| formula | space group | method | remark | total magnetic moment per atom [μB per atom] |
|---|---|---|---|---|
| TeSe | P1 | r²SCAN+rVV10 | - | 0.0 |
| AcCoC2 | P41 | r²SCAN+rVV10 | - | 0.0 |
| As₃BaBiMg₄Sr | C2/m, No. 12 | r²SCAN | - | 0.0 |
| AsRuSb | Pmn2₁, No. 31 | r²SCAN+rVV10 | - | 0.0 |
| Sr8Zr3TiGe4O24 | Pm-3m | PBE0 | - | 0.0 |
| BeFeGeO₄ | R3, No. 146 | r²SCAN+U | - | 0.0 |
| AgHf₃ | Pm3̄m, No. 221 | r²SCAN | the magnetic order is undecided | 0.0 |
| AsS₄Th₆ | C2/m, No. 12 | r²SCAN | - | 0.0 |
| Ga₃MoZn | R3̄m, No. 166 | r²SCAN | - | 0.0 |
| CuAuInSb | P3m1 | r²SCAN | - | 0.0 |
| AuLuO₂ | R3̄m, No. 166 | r²SCAN | - | 0.0 |
| CdCs₂SnTe₄ | I4̄2m, No. 121 | r²SCAN+rVV10 | - | 0.0 |
| Ac₅CHgI | I4mm, No. 107 | r²SCAN | the magnetic order is undecided | 0.1 |
| Mg₁₅NiO₁₆ | R3̄m, No. 166 | r²SCAN+U | the magnetic order is undecided | 0.1 |
| Fe₃Pt₇ | C2/m, No. 12 | r²SCAN | - | 1.2 |
| Li18ZnNi3Mn4(CO3)8F18 | P3 | r²SCAN | the magnetic order is undecided | 0.0 |
| Fe₃NiP₁₀Se₂ | P1̄, No. 2 | PBEsol | - | 0.0 |
| CsTi4Ge2Si2Te4 | Cmmm | r²SCAN | - | 0.0 |
| B₁₂Ge₂Zn | Pnma, No. 62 | r²SCAN+rVV10 | - | 0.0 |
| TcC (technetium carbide) | I4₁md, No. 109 | r²SCAN | - | 0.0 |
| Ag₂PbSe₃ | Cmc2₁, No. 36 | r²SCAN+rVV10 | - | 0.0 |
| In2Ge2O6F | Fd-3m | r²SCAN+rVV10 | - | 0.0 |
| Cl₁₁PW₄ | C2/m, No. 12 | r²SCAN+U+rVV10 | - | 0.0 |
| Ga₄InN₅ | I4̄, No. 82 | HSE06 | - | 0.0 |